DFT results

Task: estimate the r²SCAN on r²SCAN+rVV10 geometries result for a free-standing (100) film of 6 cation layers cut from polar orthorhombic (Pca21) HfO2 (polar axis c, 1×2 cell, bare, doped with 2 N for O and 1 O vacancy per 51 Å² cell, dopants in the middle layers) (remark: not checked against measurements; the doped film is only metastable).
Answer: E_sol (NH3 in, H2O out) 3.422 eV per N and vacuum-level step change abs(ΔE_vac(doped) − ΔE_vac(undoped)) 0.16 eV

Q: What does r²SCAN+rVV10 give for rutile TiO2 with 1 Ge for Ti in 8 formula units ((110) film clamped to the lattice of IrO2, space group Cm, the ideal rutile cell's axes a ≤ b) (remark: not checked against measurements; for one orientation of the dopants)?
A: The unit-cell edge length a is 4.467 Å, the b is 4.467 Å, the lattice parameter c is 3.161 Å, the formula-unit volume is 31.53 Å^3 and the largest deviation of α, β or γ from 90° is 0.2 °.